Within r²SCAN + spin-orbit coupling, orthorhombic Na2CdCl4 (Pbam) is found to have a spin splitting of the valence band of 0.00 meV, a valence-band spin-splitting coefficient α of 0.00 eV Å, a conduction-band spin splitting Δc of 0.00 meV and a spin-splitting parameter α of the conduction band of 0.00 eV Å.
Within r²SCAN + spin-orbit coupling, monoclinic K2Hg3Br8 (C2/m) is found to have a spin splitting of the valence band of 0.00 meV, a valence-band spin-splitting coefficient α of 0.00 eV Å, a conduction-band spin splitting Δc of 0.00 meV and a spin-splitting parameter α of the conduction band of 0.00 eV Å.
ZrSb4O12 (I4/mmm) was studied in r²SCAN + spin-orbit coupling, where its spin splitting of the valence band equals 0.00 meV, its valence-band spin-splitting coefficient α equals 0.00 eV Å, its conduction-band spin splitting Δc equals 0.00 meV and its spin-splitting parameter α of the conduction band equals 0.00 eV Å.
Within r²SCAN + spin-orbit coupling, Y3Ag3TiSe8 (R-3m) is found to have a spin splitting of the valence band of 0.00 meV, a valence-band spin-splitting coefficient α of 0.00 eV Å, a conduction-band spin splitting Δc of 0.00 meV and a spin-splitting parameter α of the conduction band of 0.00 eV Å.
Within r²SCAN + spin-orbit coupling, rhombohedral FrPd2S3 (R-3m) is found to have a spin splitting of the valence band of 0.00 meV, a valence-band spin-splitting coefficient α of 0.00 eV Å, a conduction-band spin splitting Δc of 0.00 meV and a spin-splitting parameter α of the conduction band of 0.00 eV Å.
trigonal AgScTe2 (P-3m1) was studied in r²SCAN + spin-orbit coupling, where its spin splitting of the valence band equals 0.00 meV, its valence-band spin-splitting coefficient α equals 0.00 eV Å, its conduction-band spin splitting Δc equals 0.00 meV and its spin-splitting parameter α of the conduction band equals 0.00 eV Å.
Within r²SCAN + spin-orbit coupling, monoclinic C19H16O (Cc) is found to have a spin splitting of the valence band of 0.00 meV and a conduction-band spin splitting Δc of 0.00 meV.
RbYSeS (P63mc) was studied in r²SCAN + spin-orbit coupling, where its spin splitting of the valence band equals 0.00 meV and its conduction-band spin splitting Δc equals 0.00 meV.
orthorhombic magnesium orthogermanate (Imma) was studied in r²SCAN + spin-orbit coupling, where its spin splitting of the valence band equals 0.00 meV, its valence-band spin-splitting coefficient α equals 0.00 eV Å, its conduction-band spin splitting Δc equals 0.00 meV and its spin-splitting parameter α of the conduction band equals 0.00 eV Å.
Within r²SCAN + spin-orbit coupling, ferruccite (NaBF4) (Cmcm) is found to have a spin splitting of the valence band of 0.00 meV, a valence-band spin-splitting coefficient α of 0.00 eV Å, a conduction-band spin splitting Δc of 0.00 meV and a spin-splitting parameter α of the conduction band of 0.00 eV Å.
Within r²SCAN + spin-orbit coupling, monoclinic Ag2PdBr8 (C2/m) is found to have a spin splitting of the valence band of 0.00 meV, a valence-band spin-splitting coefficient α of 0.00 eV Å, a conduction-band spin splitting Δc of 0.00 meV and a spin-splitting parameter α of the conduction band of 0.00 eV Å.
C24H42Br2N2S2Si2 (P-1) was studied in r²SCAN + spin-orbit coupling, where its spin splitting of the valence band equals 0.00 meV, its valence-band spin-splitting coefficient α equals 0.00 eV Å, its conduction-band spin splitting Δc equals 0.00 meV and its spin-splitting parameter α of the conduction band equals 0.00 eV Å.
Within r²SCAN + spin-orbit coupling, triclinic Pb3Si2B6O16 (P-1) is found to have a spin splitting of the valence band of 0.00 meV, a valence-band spin-splitting coefficient α of 0.00 eV Å, a conduction-band spin splitting Δc of 0.00 meV and a spin-splitting parameter α of the conduction band of 0.00 eV Å.
hexagonal molybdenum disulphide (P63/mmc) was studied in r²SCAN + spin-orbit coupling, where its spin splitting of the valence band equals 0.00 meV, its valence-band spin-splitting coefficient α equals 0.00 eV Å, its conduction-band spin splitting Δc equals 0.00 meV and its spin-splitting parameter α of the conduction band equals 0.00 eV Å.
Within r²SCAN + spin-orbit coupling, Ce(SeO3)2 (P21/c) is found to have a spin splitting of the valence band of 0.00 meV, a valence-band spin-splitting coefficient α of 0.00 eV Å, a conduction-band spin splitting Δc of 0.00 meV and a spin-splitting parameter α of the conduction band of 0.00 eV Å.
Within r²SCAN + spin-orbit coupling, cubic RaAt2 (Fm-3m) is found to have a spin splitting of the valence band of 0.00 meV, a valence-band spin-splitting coefficient α of 0.00 eV Å, a conduction-band spin splitting Δc of 0.00 meV and a spin-splitting parameter α of the conduction band of 0.00 eV Å.
Within r²SCAN + spin-orbit coupling, monoclinic MgSnSiO5 (C2/c) is found to have a spin splitting of the valence band of 0.00 meV, a valence-band spin-splitting coefficient α of 0.00 eV Å, a conduction-band spin splitting Δc of 0.00 meV and a spin-splitting parameter α of the conduction band of 0.00 eV Å.
Within r²SCAN + spin-orbit coupling, tetragonal KLi2PS4 (I-42m) is found to have a spin splitting of the valence band of 14 meV and a conduction-band spin splitting Δc of 0.00 meV.
Within r²SCAN + spin-orbit coupling, monoclinic PbN2I2 (C2/m) is found to have a spin splitting of the valence band of 0.00 meV, a valence-band spin-splitting coefficient α of 0.00 eV Å, a conduction-band spin splitting Δc of 0.00 meV and a spin-splitting parameter α of the conduction band of 0.00 eV Å.
Within r²SCAN + spin-orbit coupling, rhombohedral Na2Zn(CO3)2 (R-3) is found to have a spin splitting of the valence band of 0.00 meV, a valence-band spin-splitting coefficient α of 0.00 eV Å, a conduction-band spin splitting Δc of 0.00 meV and a spin-splitting parameter α of the conduction band of 0.00 eV Å.
Within r²SCAN + spin-orbit coupling, NaOH·H2O (Pbca) is found to have a spin splitting of the valence band of 0.00 meV, a valence-band spin-splitting coefficient α of 0.00 eV Å, a conduction-band spin splitting Δc of 0.00 meV and a spin-splitting parameter α of the conduction band of 0.00 eV Å.
triclinic CsKSiO3 (P-1) was studied in r²SCAN + spin-orbit coupling, where its spin splitting of the valence band equals 0.00 meV, its valence-band spin-splitting coefficient α equals 0.00 eV Å, its conduction-band spin splitting Δc equals 0.00 meV and its spin-splitting parameter α of the conduction band equals 0.00 eV Å.
trigonal BaZn2V2O8 (P-3) was studied in r²SCAN + spin-orbit coupling, where its spin splitting of the valence band equals 0.00 meV, its valence-band spin-splitting coefficient α equals 0.00 eV Å, its conduction-band spin splitting Δc equals 0.00 meV and its spin-splitting parameter α of the conduction band equals 0.00 eV Å.
C12H18N2O3S (P-1) was studied in r²SCAN + spin-orbit coupling, where its spin splitting of the valence band equals 0.00 meV, its valence-band spin-splitting coefficient α equals 0.00 eV Å, its conduction-band spin splitting Δc equals 0.00 meV and its spin-splitting parameter α of the conduction band equals 0.00 eV Å.
Within r²SCAN + spin-orbit coupling, monoclinic Rb2HPO4 (P21) is found to have a spin splitting of the valence band of 0.00 meV and a conduction-band spin splitting Δc of 0.00 meV.
tetragonal RbZn4As2P (P4/mmm) was studied in r²SCAN + spin-orbit coupling, where its spin splitting of the valence band equals 0.00 meV, its valence-band spin-splitting coefficient α equals 0.00 eV Å, its conduction-band spin splitting Δc equals 0.00 meV and its spin-splitting parameter α of the conduction band equals 0.00 eV Å.
Within r²SCAN + spin-orbit coupling, rhombohedral CsNa(BH4)2 (R-3m) is found to have a spin splitting of the valence band of 0.00 meV, a valence-band spin-splitting coefficient α of 0.00 eV Å, a conduction-band spin splitting Δc of 0.00 meV and a spin-splitting parameter α of the conduction band of 0.00 eV Å.
Within r²SCAN + spin-orbit coupling, orthorhombic zinc silicate (Pnma) is found to have a spin splitting of the valence band of 0.00 meV, a valence-band spin-splitting coefficient α of 0.00 eV Å, a conduction-band spin splitting Δc of 0.00 meV and a spin-splitting parameter α of the conduction band of 0.00 eV Å.
Within r²SCAN + spin-orbit coupling, triclinic C16H17NO4S2 (P-1) is found to have a spin splitting of the valence band of 0.00 meV, a valence-band spin-splitting coefficient α of 0.00 eV Å, a conduction-band spin splitting Δc of 0.00 meV and a spin-splitting parameter α of the conduction band of 0.00 eV Å.
orthorhombic aluminum antimonate (Cmmm) was studied in r²SCAN + spin-orbit coupling, where its spin splitting of the valence band equals 0.00 meV, its valence-band spin-splitting coefficient α equals 0.00 eV Å, its conduction-band spin splitting Δc equals 0.00 meV and its spin-splitting parameter α of the conduction band equals 0.00 eV Å.
monoclinic SrCaS6 (C2) was studied in r²SCAN + spin-orbit coupling, where its spin splitting of the valence band equals 0.00 meV and its conduction-band spin splitting Δc equals 0.00 meV.
Within r²SCAN + spin-orbit coupling, triclinic RbAuBr6 (P-1) is found to have a spin splitting of the valence band of 0.00 meV, a valence-band spin-splitting coefficient α of 0.00 eV Å, a conduction-band spin splitting Δc of 0.00 meV and a spin-splitting parameter α of the conduction band of 0.00 eV Å.